First-principles data

α-cristobalite SiO2(101) surface with 4.9 single silanols/nm², etch step (*O)3SiCl + HF(g) → (*O)2SiClF + *OH (HF breaking the Si-O back bond), 1.63 nm² supercell by HSE06-D3(BJ)//r2SCAN+rVV10 (remark: not checked against measurements) => pre-reaction adsorption energy (negative = favorable) -0.60 eV, E(product) − E(separated reactants) 0.68 eV, net energy change from non-interacting reactants to product at the preferred site among those tested -0.31 eV
chlorine-passivated silicon (001) 2×1 surface having SB steps with rebonded edge atoms, reaction SiH4(g) + Cl* → SiH3* + HCl(g) (exchange with a surface group; the two bonds swap partners) at a surface Si atom that is rebonded to a step, surface cell area 4.73 nm² by ωB97M-V//r2SCAN+rVV10 with a CCSD(T) cluster correction (remark: not checked against measurements) => adsorption energy prior to reaction, negative for binding -0.31 eV, energy of reaction between isolated reactants and isolated products 0.53 eV, energy change from separated reactants to products still adsorbed on the surface 0.46 eV, desorption energy of the gaseous product 0.07 eV
Si0.5Ge0.5(100)-(2×1) surface, each dimer atom capped by one F, etch step (*Ge)(*Si)SiF2 + HF(g) → (*Si)SiF3 + *GeH (HF breaking the Si-Ge back bond; once the site has reacted with 1 F2), site with one Si initially bonded to two F (1.59, 1.59 Å), one Si (2.34 Å) and one Ge (2.38 Å), cell area 1.22 nm² by ωB97M-V//r2SCAN+rVV10 with a CCSD(T) cluster correction (remark: not checked against measurements; one random arrangement of the alloy) => pre-reaction adsorption energy, negative for a bound state -0.46 eV, E(product) − E(separated reactants) -1.06 eV